Calculated properties

| crystal | space group | case | method | remark | result |
|---|---|---|---|---|---|
| a-Ga-Zn-O (cation ratio Ga:Zn = 5:1) | - | Ga atom (with a share of the trapped electrons; neighbours O at 1.90, 1.95 and 1.96 Å; nearest metal Ga at 2.57 Å; 1.74 Å from the defect) at an O vacancy holding one H (charge -1; as H on metal; the missing O was bonded to 3 Ga; nearest metals Ga at 1.6 Å, Ga at 1.7 Å, Ga at 2.2 Å, Ga at 3.2 Å and Ga at 3.3 Å) | r2SCAN meta-GGA | such values missed their lab check; a learned potential made the glass; metals trap two of the electrons | quadrupole coupling C_Q of ⁷¹Ga -20.5 MHz; field-gradient asymmetry η 0.33 |
| HfZrO4 | Pc | La on Zr's site next to La on Zr's site, polar orthorhombic phase, Hf and Zr in alternate (001) planes, charge -1, spin 1/2, about C1 symmetry, nucleus: La with 8 O at 2.23 to 2.97 Å, part of the defect, 5.79 Å from the atom with the most spin | r²SCAN on HSE06 geometries | this charge is never the stable one; the isotropic part lacks core polarization | isotropic ¹³⁹La hyperfine coupling a -0.65 MHz; axial ¹³⁹La hyperfine coupling b (A∥ = a + 2b) 0.25 MHz |
| bare rutile GeO2(110) | - | ordered monolayer of the thiol C10H5F17S (R-SH → RS* + H*, R = 1H,1H,2H,2H-perfluorodecyl, H* on a surface anion), 2.24 molecules per nm², 2 per cell | rev-vdW-DF2 | sensitive to the slab's thickness | number of gauche bonds in the tails 0 per cell; mean number of bonds to the surface 1 per molecule; mean bond length from the molecule's S to the surface's Ge 2.31 Å |
| Ir impurity at the bcc-Mo Σ19(116)[1-10] STGB | - | 0.61 nm² per solute atom | RPBE | the same calculation in r2SCAN missed its lab check | segregation energy from a substitutional site in bulk Mo (negative if bound) (most stable site) -1.52 eV |
| amorphous In-Ga oxide (In:Ga = 2:1) | - | O atom (bonded to 1 In and 2 Ga; to 2 In and 1 Ga without the defect; 3.50 Å from the defect) at interstitial H (charge -1; as a hydroxyl; nearest metals In at 2.6 Å, In at 2.6 Å, Ga at 2.8 Å, Ga at 2.9 Å and In at 2.9 Å) | HSE06 on r²SCAN geometries | such values missed their lab check; a learned potential made the glass; it may ionize in a larger cell; metals trap two of the electrons, and in HSE06 such forms are almost never as stable as charge +1; includes a lasting rearrangement of the glass | quadrupole coupling C_Q of ¹⁷O 4.94 MHz |
| amorphous In-Zn oxide (In:Zn = 1:1) | - | Zn atom (bonded to 4 O; 3.16 Å from the defect) at an O vacancy with one H 3.6 Å away (charge -1; as H on metal; the missing O was bonded to 1 In and 3 Zn; the metals nearest to the vacant site are In at 2.0 Å, Zn at 2.1 Å, In at 2.4 Å, In at 2.6 Å and Zn at 3.1 Å) | HSE06 on r²SCAN geometries | such values missed their lab check; a learned potential made the glass; it may ionize in a larger cell; metals trap two of the electrons, and in HSE06 such forms are almost never as stable as charge +1 | quadrupole coupling C_Q of ⁶⁷Zn 17.6 MHz |
| zinc selenide | - | Ge_Zn defect, M_tot = 1 μ_B at q = +1, M_tot = 0 μ_B at q = 0 | HISS | such values missed their lab check | vertical emission energy if radiative (electron capture at charge +1) 0.82 eV; vertical photoionization energy (electron release from charge 0) 1.80 eV; vertical emission energy if radiative (hole capture at charge 0) 1.06 eV; vertical photoionization energy (hole release from charge +1) 2.04 eV |
| Si(OH)F2–OSiH3 + H3O⁺(aq) (Si–O acid hydrolysis, SiO2 cluster model) | - | extra explicit waters: 2, etchant: 1 M, mechanism: associative | DLPNO-CCSD(T)/CBS//B3LYP-D4 plus ωB97M-V/SMD solvation | this method missed its lab check; probably too high, as the hydronium must stay beside the bond | Gibbs energy of the third intermediate relative to the separated reactants (adduct, 25 °C) 74.3 kJ/mol; Gibbs energy of the fourth transition state relative to the separated reactants (Si-O breaks, 25 °C) 75.3 kJ/mol; Gibbs energy of the product complex relative to the separated reactants (25 °C) 47.8 kJ/mol |
| a-Al2O3/β-Ga2O3(-201) | - | Al atom (bonded to 5 O at 1.80 to 1.90 Å; 3.4 Å from the defect's centre; 4.0 Å into the amorphous Al2O3 from the interface) at an O vacancy (charge 0; 1.9 Å into the amorphous Al2O3 from the interface) in a stack | r²SCAN ΔSCF on HSE06 geometries | atoms' shifts narrowly missed their lab check; one small model of the interface; the glass has partly ordered; the frozen core made Al's shifts 12% off in test molecules | core-level Al 2p binding-energy shift (relative to the mean line inside the amorphous Al2O3 without the defect) -0.37 eV |
| 4H-silicon carbide | P63mc | Pd_Si defect, 4H polytype, charge +2, on the Si site with 4 C at 1.89 to 1.90 Å, atom: C with 3 Si at 1.90 Å and 1 Pd at 2.02 Å, 2.0 Å from the defect | HSE06 ΔSCF on r²SCAN geometries | such values missed their lab check; less sure, as charge may have moved towards the hole | core-level C 1s binding-energy shift (relative to the same site in the perfect crystal) 1.72 eV; core-level C 1s binding-energy shift (relative to the mean over C's sites in the perfect crystal) 1.74 eV |
| bare (100) face of MgO | - | F atom (in F5W; bonded to W, and to Mg of the surface; one of 3 alike) of the adsorbed product of the step WF6 → WF5* + F*, coverage 0.71 × 10¹⁴ cm⁻² | r²SCAN ΔSCF on r²SCAN+rVV10 geometries | not checked against measurements; the product may have lower forms | core-level F 1s binding-energy shift (relative to F bonded to W in gaseous WF6) -3.98 eV; initial-state part of the F 1s shift (relative to F bonded to W in gaseous WF6) -3.20 eV; final-state (screening) part of the F 1s shift (relative to F bonded to W in gaseous WF6) -0.78 eV |
| Si-Si bond rupture of SiH(OH)-Si under attack by HF2⁻ (with NH4⁺) in aqueous solution, on an edge of a ten-atom cage of silicon with H caps, as on a (100) face (cluster model) | - | 1 M pre-complexed etchant, +3 explicit H2O, associative route | LC-ωPBE-D3(BJ)/SMD//B3LYP-D4 | this method missed its lab check | Gibbs energy barrier at 25 °C (largest rise from the reactants or any minimum reached first) 86.1 kJ/mol; log10 of the Eyring rate per bond in s⁻¹ (25 °C, 1 mol/L of preassociated etchant) -2.3 |
| gaseous CuCp(py) | - | name: (cyclopentadienyl)(pyridine)copper | G0W0@ωB97X-D3(BJ)//ωB97X-D3(BJ) | not checked against measurements | binding energy of occupied level 1 (counted from the highest, with levels of like energy grouped) 6.6 eV; binding energy of occupied level 2 (counted from the highest, with levels of like energy grouped) 7.9 eV; binding energy of occupied level 3 (counted from the highest, with levels of like energy grouped) 8.5 eV; binding energy of occupied level 4 (counted from the highest, with levels of like energy grouped) 9.0 eV; binding energy of occupied level 5 (counted from the highest, with levels of like energy grouped) 9.1 eV; binding energy of occupied level 6 (counted from the highest, with levels of like energy grouped) 10.4 eV |
| gallium arsenide | - | Sb_Ga defect, M_tot = 0 μ_B at q = +2, M_tot = 1 μ_B at q = +1 | DD-r²SCAN | - | mass-weighted displacement ΔQ between the charge states (+2/+1) 2.03 amu^½ Å; largest displacement of an atom between the charge states (+2/+1) 0.10 Å |
| TiCpCl3 adsorbed on Si-terminated C54-TiSi2(111) precovered with 3.3 (Cp) per nm² | - | 1.82 nm² cell | rev-vdW-DF2 | - | net Bader charge on the adsorbate -0.16 e; work function change on adsorption -0.21 eV; highest harmonic wavenumber of the adsorbate 3166 cm-1 |
| the second intermediate in the aqueous cleavage of the Ti-O bond of Ti(OH)3-OTi(OH)3 (a cluster model of TiO2) by two HF | - | 3 further explicit waters, etchant at 1 mol/L, its parts already together, a path on which the metal first binds the new group; at this point: with the bond whole and a new group other than water on the metal | ωB97M-V/SMD//B3LYP-D4 | - | Ti-O Wiberg bond order (bond to the leaving group) 1.27 |